Task: estimate the Boltzmann equation in r2SCAN result for tetragonal AcO$_4$V (space group #88).
Answer: r2SCAN BTE coherent share of κ$_{lat}$ at 600 K 19.00 %, κ$_L$ anisotropy (max/min) at 600 K from the r²SCAN phonon BTE 1.27, minimum principal component of κ$_{ph}$(600 K) from the BTE at the r²SCAN level 1.84 W/(m K), r2SCAN Boltzmann-equation mean phonon linewidth relative to frequency at 600 K 4.40 % and isotropic average of the lattice thermal conductivity at 600 K at the r2SCAN level 2.17 W/(m K)

Task: estimate the Boltzmann equation in r2SCAN result for orthorhombic Al$_2$O$_3$ (space group #33).
Answer: r2SCAN BTE coherent share of κ$_{lat}$ at 600 K 36.00 %, κ$_L$ anisotropy (max/min) at 600 K from the r²SCAN phonon BTE 1.39, minimum principal component of κ$_{ph}$(600 K) from the BTE at the r²SCAN level 4.19 W/(m K), r2SCAN Boltzmann-equation mean phonon linewidth relative to frequency at 600 K 3.00 % and isotropic average of the lattice thermal conductivity at 600 K at the r2SCAN level 4.87 W/(m K)